Computed values

The complex formed by lithium incorporated on the zinc sublattice and nitrogen incorporated on the oxygen sublattice (Li_Zn–N_O) in InGaZnO₄ (indium gallium zinc oxide) (space group P2/m) (with its cations ordered, on the O site with 2 Ga + 2 Zn neighbours at a mean 2.03 Å, net spin 2 μB at charge +2 and 1 μB at charge +1, in a metastable form at charge +2) was studied in HSE (remark: one charge is never the lowest (negative U)), where its mass-weighted displacement ΔQ between the charge states (+2/+1) equals 4.40 amu^½ Å and its largest displacement of an atom between the charge states (+2/+1) equals 0.35 Å.